Calculated properties

Compound	Space group	Case	Method	Theoretical bandgap energy [eV]	expt.
MgCN2	R-3m	at 16 GPa	HSE06@PBE	4.81	-
SiGe	Pmma	-	TM	0.36	Si0.5Ge0.5 (alloy, amorphous): optical gap 1.43 eV (film, hydrogenated a-Si,Ge:H, about 50 at.% Ge, magnetron sputtered, Tauc plot)